Computed values

formula & space group & functional & remark & formation energy [eV per atom] \\
\hline
Zr-Cu compound Zr$_8$Cu & I4/mmm & DFT-HSE06 & doubtful: it includes the strain energy of another functional's geometry & 0.11 \\
Fe-Pd compound FePd$_5$ & Cmmm & DFT-HSE06 & doubtful: it includes the strain energy of another functional's geometry & -0.28 \\
Nb-Mn-Fe-Al compound Nb$_2$MnFe$_2$Al & Cmcm & DFT-PBEsol & - & -0.29 \\
orthorhombic BaCu$_2$Se$_2$ & - & DFT (LDA) & doubtful: it includes the strain energy of another functional's geometry & -0.94 \\
arsenopyrite-type FeAsTe & - & DFT (LDA) & doubtful: it includes the strain energy of another functional's geometry & -0.27 \\
Cu4Hg2Si2Te3S5 & Pm & DFT-r2SCAN & - & -0.32 \\
As1 Ge2 Mg2 P1 Sb2 & C2 & PET-OMat-S (machine-learned potential) & - & -0.14 \\
Ba$_2$SrAlO (barium strontium aluminum oxide) & P4/mmm & DFT-PBEsol & - & -1.13 \\
Br5 Cl1 Li1 Rb1 Sn1 & P1 & DFT-r2SCAN & - & -1.43 \\
LaY3In2 & Pmc21 & DFT-r2SCAN & doubtful: it includes the strain energy of another functional's geometry & -0.49 \\
CaBi$_2$O$_4$ (calcium bismuth oxide) & C2/m & SevenNet-l3i5+D3(BJ) (machine-learned potential) & - & -1.81 \\
FeNb$_2$O$_6$ (iron niobium oxide) & C2/m & DFT-r2SCAN & - & -2.54 \\
Ba-Sr-Hg-Bi compound BaSrHgBi$_2$ & Cmc2$_1$ & DFT (LDA) & doubtful: it includes the strain energy of another functional's geometry & -0.82 \\
KRb5Br6 & Cm & DFT (LDA) & - & -2.09 \\
Mg2Cd4Y3Ag3 & Imm2 & DFT (LDA) & doubtful: it includes the strain energy of another functional's geometry & -0.31 \\
MgNi6P4 & P-6m2 & LAK & doubtful: it includes the strain energy of another functional's geometry & -0.43 \\